Computed values

According to DFT-LDA, rhombohedral Cr<sub>2</sub>Ti<sub>2</sub>ZrN<sub>5</sub> (R3m) has a DOS near E<sub>F</sub> (about ±0.4 eV) of 0.572 states/eV per atom, a degree of spin polarisation around E<sub>F</sub> of 23.62 % and a largest local magnetic moment (spin contribution) of 2.026 μB.

According to GGA-PBE, orthorhombic WHf<sub>4</sub>C<sub>5</sub> (Immm) has a DOS near E<sub>F</sub> (about ±0.4 eV) of 0.249 states/eV per atom.

At the GGA-PBEsol level, O substituting for N in CaGaN (P4/nmm) (1 in 8) (remark: doubtful: the k-mesh, or the interpolation on it, may be too coarse) shows a DOS near E<sub>F</sub> (about ±0.4 eV) of 0.132 states/eV per atom.

According to GGA-PBEsol, Ir<sub>Ru</sub> in tetragonal RuO<sub>2</sub> (P4<sub>2</sub>/mnm) (1/8 substitution) has a DOS near E<sub>F</sub> (about ±0.4 eV) of 0.597 states/eV per atom.

According to GGA-PBE, Cu<sub>Ni</sub> in orthorhombic NiFeB<sub>2</sub> (Amm2) (1/6 substitution) has a DOS near E<sub>F</sub> (about ±0.4 eV) of 0.421 states/eV per atom, a degree of spin polarisation around E<sub>F</sub> of -8.61 %, a cell spin magnetic moment of 7.538 μB and a largest local magnetic moment (spin contribution) of 1.278 μB.

According to r2SCAN meta-GGA, P<sub>Ge</sub> in tetragonal Si<sub>3</sub>C<sub>2</sub>Ge (I-4m2) (1/5 substitution) has a DOS near E<sub>F</sub> (about ±0.4 eV) of 0.101 states/eV per atom.

At the r2SCAN meta-GGA level, Zn<sub>Ni</sub> (site 3 of 3) in monoclinic Ni<sub>3</sub>PdSi<sub>4</sub> (Pm) (8.33% Zn-doped) shows a DOS near E<sub>F</sub> (about ±0.4 eV) of 0.300 states/eV per atom.

According to GGA-PBE, Au<sub>Cu</sub> (next to 2 Co and 10 Cu) in orthorhombic Cu<sub>3</sub>Co (Cmcm) (16.7% Au-doped) has a DOS near E<sub>F</sub> (about ±0.4 eV) of 0.711 states/eV per atom, a degree of spin polarisation around E<sub>F</sub> of -57.57 %, a cell spin magnetic moment of 3.261 μB and a largest local magnetic moment (spin contribution) of 1.645 μB.